With r2SCAN with HSE06 band edges, we obtain for Hg-site Mg in Hg₂P₂O₇·2H₂O (space group #2) (Wyckoff 2i, x = 0.19, y = 0.23, z = 0.02, at equilibrium with the decomposition phases) a formation energy with Fermi level in mid gap of 0.68 eV.
Calculations on rock-salt samarium monosulphide (explicit 4f valence electrons) with PBEsol yield a net magnetic moment of 2.9 μB/atom.
With r2SCAN+rVV10, we obtain for AuNdSb₂ (space group #129) a field gradient Vzz (Au) of -2.02 ×10²¹ V/m², a field gradient's asymmetry (Au) of 0.00, a quadrupole coupling size (Au) of 26.8 MHz and a highest NQR line (Au) of 13.4 MHz.
Calculations on recoil-free γ-ray resonance absorption by osmium-189 in Os₂AcTl₃O₉ (space group #164) with r2SCAN yield a quadrupole coupling (Os) of 3.69 mm/s, a field gradient Vzz (Os) of 5.18 ×10²¹ V/m² and a field gradient's asymmetry (Os) of 0.06.
Calculations on Fe₅Si (space group #123) with r2SCAN+SOC yield an orbital moments (spins along c, Si) of -0.002 μB and an orbital moments (spins along a, Si) of -0.002 μB.
Calculations on a Nb self-interstitial in stibiocolumbite (NbSbO₄) (in the growth environment that most promotes this defect) with r2SCAN with HSE06 band edges (remark: further charges may be stable) yield a formation energy with Fermi level in mid gap of 0.97 eV.
With r2SCAN with HSE06 band edges, we obtain for Hf-site Cr in Hf₃GeO₈ (space group #215) (in the growth environment that most promotes this defect) a formation energy with Fermi level at valence band top (charge +2) of -0.91 eV, a formation energy with Fermi level at valence band top (charge +1) of 0.04 eV, a formation energy with Fermi level at valence band top (charge 0) of 1.77 eV, a formation energy with Fermi level at valence band top (charge -1) of 4.06 eV, a formation energy with Fermi level at valence band top (charge -2) of 8.54 eV and a formation energy with Fermi level at valence band top (charge -3) of 14.55 eV.
Calculations on FeMoVTa (space group #216) with r2SCAN yield a spin wave stiffness of 4450 meV Å² and an exchange stiffness of 22 pJ/m.
Calculations on AuSrBaGe₃ (space group #69) with r2SCAN yield a field gradient Vzz (Au) of 30.5 ×10²¹ V/m², a field gradient's asymmetry (Au) of 0.16, a quadrupole coupling size (Au) of 403 MHz and a highest NQR line (Au) of 203 MHz.
Calculations on In2Te2S (space group C2/m) with r2SCAN+SOC yield a undoped Seebeck coefficient (600 K) of -549 μV/K.
With r2SCAN+SOC, we obtain for FeCsBP₃O₁₁ (space group #62) an orbital moments (spins along b, Fe) of 0.012 μB and an orbital moments (spins along c, Fe) of 0.013 μB.
With r2SCAN, we obtain for YCu₃O₆H₆Cl₃ (space group #164) (temp. 300 K) a median free path (heat carriers) of 9.7 nm and a median lifetime (heat carriers) of 3.2 ps.
With r2SCAN+SOC, we obtain for Ga₂Ir₃V (space group #123) an orbital moments (spins along [110], V) of 0.023 μB.
Calculations on a LuB₂/AlGaN₂(0001) Schottky junction with r2SCAN yield an interface energy of -0.49 J/m².
Calculations on La₆PN₄ (space group #63) with r2SCAN yield a nearest neighbours (La–N) of 2.47 Å and a nearest neighbours (La–P) of 2.97 Å.
With r2SCAN with HSE06 band edges, we obtain for a Mg self-interstitial in BeMgS₂ (space group #122) (remark: further charges may be stable) a transition level above valence band (+2/+1) of 3.21 eV, a transition level below conduction band (+2/+1) of 0.98 eV, a transition level above valence band (+1/0) of 3.48 eV and a transition level below conduction band (+1/0) of 0.70 eV.
With r2SCAN, we obtain for melt-quenched amorphous Bi₀.₃₅Ti₀.₂₄Al₀.₁Te₀.₃₁O₁.₇₇₅ (remark: a learned potential made the glass) a static dielectric constant of 23.072.
With HSE06, we obtain for Se-site F in 3R-tungsten diselenide (at (0, 0, 0.25), Wyckoff 3a) a transition level above valence band (+1/0) of 0.81 eV, a transition level below conduction band (+1/0) of 0.73 eV, a transition level above valence band (0/-1) of 1.41 eV and a transition level below conduction band (0/-1) of 0.13 eV.
With r2SCAN with HSE06 band edges, we obtain for Ti-site Al in TiGeO₄ (space group #14) (in the growth environment that most promotes this defect) a formation energy with Fermi level in mid gap of 0.18 eV.
With vdW-DF3-opt2, we obtain for rock-salt yttrium antimonide an isotropic shear modulus of 38.5 GPa, an isotropic Young's modulus of 96.2 GPa, an isotropic Poisson's ratio of 0.250, an elastic constant C12 of 15.9 GPa and an elastic constant C13 of 15.9 GPa.
Calculations on VHfF₆ (space group #225) with r2SCAN+SOC yield a magnetic anisotropy constant of -0.014 MJ/m³ and a magnetic anisotropy energy of -0.012 meV per magnetic atom.
With HSE06+SOC, we obtain for Bi₂Ge₃Te₆ (space group #166) a undoped Seebeck coefficient (a, 600 K) of 103 μV/K, a undoped Seebeck coefficient (a, 900 K) of 68 μV/K, a undoped Seebeck coefficient (c, 300 K) of 613 μV/K, a undoped Seebeck coefficient (c, 600 K) of 501 μV/K and a undoped Seebeck coefficient (c, 900 K) of 389 μV/K.
With r2SCAN+rVV10, we obtain for CuC₄N₂H₄Cl₂ (space group #12) (temp. 300 K) a lattice thermal conductivity within one 100 nm grain (a) of 0.79 W/(m K), a lattice thermal conductivity within one 100 nm grain (b) of 3.8 W/(m K) and a lattice thermal conductivity within one 100 nm grain (c) of 1.4 W/(m K).
Calculations on the 197Au Mössbauer spectrum of Sc5AuGa2 (space group I4/mcm) with r2SCAN yield a quadrupole splitting (Au) of -0.46 mm/s, a field gradient Vzz (Au) of -4.30 ×10²¹ V/m² and a field gradient's asymmetry (Au) of 0.00.